First-principles data

crystal  case  method  remark  result
gas-phase abstraction Ir(MeCp)(cod) + OH → Ir(cyclo[C(CH2)CHCHCHCH])(cod) + H2O  cod: 1,5-cyclooctadiene  ωB97M-V//ωB97X-D3(BJ)  this method missed its lab check on transition metals' reaction enthalpies  reaction enthalpy at 298 K -102.9 kJ/mol; Gibbs energy of reaction at 100 °C and 1 bar -104.9 kJ/mol; Gibbs energy of reaction at 200 °C and 1 bar -105.6 kJ/mol; Gibbs energy of reaction at 300 °C and 1 bar -106.3 kJ/mol; Gibbs energy of reaction at 400 °C and 1 bar -107.0 kJ/mol
gas-phase reaction Mo(N(CH3)2)4 + HOSiH2OSiH2OH → Mo(OSiH2OSiH2OH)(N(CH3)2)3 + HN(CH3)2  second reactant: a molecular model of a pair of neighbouring silanols; surface modeled: silica  r2SCAN-D4//ωB97X-D3(BJ)  not checked against measurements  reaction enthalpy at 298 K -57.3 kJ/mol
gas-phase reaction HfCp2Cl2 + NH3 → HfCp2Cl(NH2) + HCl  -  CCSD(T)//PBE0-D3(BJ)  not checked against measurements  reaction enthalpy at 298 K 90.5 kJ/mol
gas-phase reaction BH2N(CH3)2 → BH2N(CH2)(CH3) + H  -  r2SCAN+rVV10//PBE0-D3(BJ)  not checked against measurements  reaction enthalpy at 298 K 369.1 kJ/mol
gas-phase reaction RhCp(CO)2 → RhCp(CO) + CO  -  rev-vdW-DF2//PBE0-D3(BJ)  not checked against measurements; a ground state's spin is unsure  reaction enthalpy at 298 K 245.7 kJ/mol
gas-phase reaction W(C6H6)2 → W(cyclo[CCHCHCHCHCH])(C6H6) + H  -  r2SCAN-D4//PBE0-D3(BJ)  not checked against measurements  reaction enthalpy at 298 K 387.4 kJ/mol
the gas-phase protolysis TiI4 + CH3CH(CH3)OH → Ti(CH3CH(CH3)O)I3 + HI  -  r2SCAN-D4//ωB97X-D3(BJ)  the same calculation in ωB97M-V missed its lab check on transition metals' reaction enthalpies  reaction enthalpy at 298 K -35.1 kJ/mol
the gas-phase reaction CH2C(NH2)NH2 → CH2CNH + NH3  -  r2SCAN+rVV10//PBE0-D3(BJ)  not checked against measurements  reaction enthalpy at 298 K 98.9 kJ/mol
the gas-phase reaction Sb(OEt)3 → Sb(OH)(OEt)2 + C2H4  -  CCSD(T)//PBE0-D3(BJ)  not checked against measurements  reaction enthalpy at 298 K 51.2 kJ/mol
gas-phase reaction NbH3Cp2 → NbH2(cyclo[CCHCHCHCH])Cp + H2  -  PBE0-D3(BJ)  not checked against measurements  reaction enthalpy at 298 K 269.1 kJ/mol; reaction entropy at 298 K and 1 bar 139 J/(mol K)
gas-phase reaction HfEt4 + H2S → HfEt3(SH) + C2H6  -  PBE0-D3(BJ)  not checked against measurements  reaction enthalpy at 298 K -152.5 kJ/mol; reaction entropy at 298 K and 1 bar -2 J/(mol K)
gas-phase ligand exchange MoH2Cp2 + AlCl3 → MoH2CpCl + AlCpCl2  -  r2SCAN-D4//ωB97X-D3(BJ)  not checked against measurements  reaction enthalpy at 298 K 167.2 kJ/mol